Q: What does GGA-PBEsol give for HfZrAuAg (space group P4mm)?
A: The formation energy per atom is -0.4 eV per atom.

Q: What does MACE-MPA-0 (machine-learned potential) give for monoclinic O₄PtSi (space group P2/m, no. 10) (remark: doubtful)?
A: The formation energy per atom is -1.6 eV per atom.

Q: What does TM give for YScAl2N4 (space group P4mm)?
A: The formation energy per atom is -1.4 eV per atom.

Task: estimate the HSE result for cubic GeZr (space group Fm3̄m, no. 225) (remark: doubtful: it includes the strain energy of another functional's geometry).
Answer: formation energy per atom -0.9 eV per atom

Q: What does r²SCAN give for Hg2MnZnS2Se2 (space group Cm) (remark: not the ground state)?
A: The formation energy per atom is -0.6 eV per atom.

Q: What does HSE give for tetragonal Ag₃RuSc₄ (space group P4/mmm, no. 123)?
A: The formation energy per atom is -0.4 eV per atom.

Q: What does optB88-vdW give for Hg4S3Te (space group Pmn21)?
A: The formation energy per atom is -0.4 eV per atom.

Q: What does GGA-PBEsol give for triclinic ordered ZnSnBiP₀.₅As₀.₅ (space group P1, no. 1)?
A: The formation energy per atom is 0.0 eV per atom.

Q: What does PET-OMat-S (machine-learned potential) give for tetragonal Hf₂RhRu (space group P4/mmm, no. 123)?
A: The formation energy per atom is -0.8 eV per atom.

Q: What does WC give for orthorhombic HfO₈SiSn₂ (space group Cmmm, no. 65) (remark: doubtful: it includes the strain energy of another functional's geometry)?
A: The formation energy per atom is -2.3 eV per atom.

Q: What does PET-OMat-S (machine-learned potential) give for Rh2PtAl (space group P4/mmm)?
A: The formation energy per atom is -0.5 eV per atom.

Q: What does rVV10 give for NbV2Pd3 (space group P4/mmm)?
A: The formation energy per atom is -0.2 eV per atom.